Simulation summary

CaCu5-type YCu<sub>5</sub>
functional: revTPSS
E<sub>form</sub>: -0.2 eV per atom